[r²SCAN+rVV10 with HSE06 band edges] tetragonal HgI₂(001)/hexagonal BN(0001) stack: valence band lineup (HgI₂ measured from BN) = 0.493 eV, conduction band lineup (HgI₂ measured from BN) = -3.26 eV
[r²SCAN+rVV10 with HSE06 band edges] hexagonal GaN(101̄0)/wurtz-stannite Cu₂HgSiSe₄(110) stack: valence band lineup (GaN measured from Cu₂HgSiSe₄) = -0.948 eV, conduction band lineup (GaN measured from Cu₂HgSiSe₄) = 1.21 eV
[r²SCAN+rVV10 with HSE06 band edges] Pnma SrZnO2(001) on Fm-3m CaS(100): valence band lineup (SrZnO₂ measured from CaS) = -0.722 eV, conduction band lineup (SrZnO₂ measured from CaS) = -0.262 eV
[r²SCAN+rVV10 with HSE06 band edges] cubic SrO(100)/tetragonal AlInP₂(001) [zincblende (100)] stack: valence band lineup (SrO measured from AlInP₂) = -1.80 eV, conduction band lineup (SrO measured from AlInP₂) = 0.787 eV
[r²SCAN+rVV10 with HSE06 band edges] monoclinic HfSe₃(001)/monoclinic Al₂O₃(100) stack: valence band lineup (HfSe₃ measured from Al₂O₃) = 1.95 eV, conduction band lineup (HfSe₃ measured from Al₂O₃) = -3.86 eV
[r²SCAN+rVV10 with HSE06 band edges] β-Mg₂Si(110)/rock-salt MgO(100) stack: valence band lineup (Mg₂Si measured from MgO) = 3.33 eV, conduction band lineup (Mg₂Si measured from MgO) = -2.82 eV
[r²SCAN+rVV10 with HSE06 band edges] P-4m2 Ga2AsP(100) [zincblende (110)] on I4/mmm SnF4(001): valence band lineup (Ga₂AsP measured from SnF₄) = 5.43 eV, conduction band lineup (Ga₂AsP measured from SnF₄) = 1.64 eV
[r²SCAN+rVV10 with HSE06 band edges] tetragonal LaOBr(001)/cubic CoCr₂O₄(100) stack: valence band lineup (LaOBr measured from CoCr₂O₄) = -0.506 eV, conduction band lineup (LaOBr measured from CoCr₂O₄) = 0.666 eV
[r²SCAN+rVV10 with HSE06 band edges] P42/m PdS(110) on P42/mnm TiO2(110): valence band lineup (PdS measured from TiO₂) = 2.10 eV, conduction band lineup (PdS measured from TiO₂) = -0.394 eV
[r²SCAN+rVV10 with HSE06 band edges] β-Mg₂Si(111)/orthorhombic BeSiN₂(010) stack: valence band lineup (Mg₂Si measured from BeSiN₂) = 2.50 eV, conduction band lineup (Mg₂Si measured from BeSiN₂) = -3.47 eV
[r²SCAN+rVV10 with HSE06 band edges] hexagonal BeO(101̄0)/cubic SrO(100) stack: valence band lineup (BeO measured from SrO) = -1.36 eV, conduction band lineup (BeO measured from SrO) = 3.46 eV
[r²SCAN+rVV10 with HSE06 band edges] F-43m CdSe(110) on Pm-3m Sr3BiN(110): valence band lineup (CdSe measured from Sr₃BiN) = -1.20 eV, conduction band lineup (CdSe measured from Sr₃BiN) = -0.538 eV